Calculated properties

compound  symmetry  system  theory  result
rhombohedral Cd2SeTe  R3m  uniaxial strain ε = -2% along [0001]  HSE06 hybrid DFT  calculated smallest valence-to-conduction band gap at the same k-point 1.104 eV
rhombohedral AlCdSbSe  R3m  -  r2SCAN meta-GGA  average electron effective mass 0.12 m₀